Computed values

r2SCAN ΔSCF on r2SCAN+rVV10 geometries run on a-InGaZnO₄ (6.9 OH/nm²), surface Ga atom (bonded to 3 O, and to C of the adsorbate; 1.1 Å below the adsorbate-free surface's top heavy atom) beside intact adsorbed C2H4, coverage 0.86 per nm² (remark: its lab check passed, but had no case like this; one small patch, and a learned potential made the glass; the surface is metastable, as it has a lower form; its calibration, in a metal, may not carry over; a bond of the surface opens) finished: Ga 2p3/2 BE (vs. E_vac of the adsorbate-free surface, one-point calibration to experiment) = 1121.77 eV
r2SCAN ΔSCF on r2SCAN+rVV10 geometries run on α-cristobalite SiO2(101) with 4.9 single silanols per nm², Ga atom (in C2H8GaHfO3; bonded to 2 O and 2 C) of the adsorbed product of the step Hf-O-H* + GaMe3 → Hf-O-GaMe2* + CH4 (earlier: HfCl4 binds at O-H and loses Cl as HCl, then H2O replaces the grafted group's Cl with OH, releasing HCl (three times)), coverage 0.61 per nm² (remark: its lab check passed, but had no case like this; its calibration, in a metal, may not carry over; the product may have lower forms) finished: Ga 2p3/2 BE (vs. E_vac of the adsorbate-free surface, one-point calibration to experiment) = 1122.86 eV